## PBr$_3$ [P6$_3$]
rev-vdW-DF2 results
bulk modulus B$_0$: 8 GPa

## CoFe [Pm-3m]
AM05 results
c$_{12}$: 185.9 GPa
c$_{44}$: 153.9 GPa
largest atomic spin magnetic moment: 2.659 Bohr magnetons
VRH Poisson's ratio: 0.296
speed of sound (longitudinal, polycrystalline): 6.519 km/s
shear sound speed (polycrystalline): 3.508 km/s
measured: ordered moment = 2.9 μB (for Fe, ordered alloy, neutron diffraction and magnetometer)

## TaNb$_2$VO$_{10}$ [Pm]
PBE results
calculated direct gap E$_g$,dir: 1.271 eV

## GaAl2As3 [Imm2]
PBEsol results
d$_{max}$ from As to its first coordination shell: 2.467 Å

## PtAu [R-3m]
r²SCAN results
bulk modulus B$_0$: 211 GPa

## LuInSi$_2$O$_7$ [C2]
MACE-MPA-0+D3(BJ) (machine-learned potential) results
remark: without LO-TO splitting
highest Γ-point phonon frequency: 1090 cm^-1

## Th$_5$Sn$_3$ [P6$_3$/mcm]
r²SCAN results
c$_{44}$: 32.77 GPa
VRH Poisson's ratio: 0.284
speed of sound (longitudinal, polycrystalline): 3.536 km/s
shear sound speed (polycrystalline): 1.943 km/s
Debye characteristic temperature from elastic data: 204.6 K

## TaNb4CN4 [P3m1]
PET-OMAD-S (machine-learned potential) results
bulk modulus B$_0$: 293 GPa